2H-MoTe2 (P63/mmc) with Re on 4.17% of the Mo sites (5.4×10²⁰ cm⁻³), bulk layered crystal, periodic array of neutral dopants, at the undoped r2SCAN+rVV10 lattice, site symmetry mm2, no spin-orbit coupling by LAK on r²SCAN+rVV10 geometries (remark: not checked against measurements; another form is close in energy, and other methods may prefer it) -> calculated average position of the spin-majority impurity-derived gap band with respect to the valence band top 0.40 eV, calculated energy of the in-gap impurity band bottom in the majority-spin channel with respect to the valence band edge 0.25 eV, calculated top of the spin-up (majority) in-gap impurity band, referenced to the valence band top 0.47 eV, in-gap impurity band filling (majority spin) 100 %, Re site-projected character of the majority-spin impurity band (IB) within the bandgap 22 %, weight of the majority-spin in-gap impurity band on the neighbors of Re 10 %